DFT results

Compound, Theory, Length of the reacting Y–Cl bond in the first reactant [angstrom], Y–Cl Mayer bond order in the first reactant (reacting bond), q_Hirshfeld(Y) in the first reactant [e], Length of the reacting H–N bond in the second reactant [angstrom], Mayer bond order (MBO) of the reactive H–N bond in the second reactant
the gas-phase protolysis YCl3 + HN(CH3)2 → Y(N(CH3)2)Cl2 + HCl, ωB97X-D3(BJ), 2.43, 1.02, 0.87, 1.01, 0.98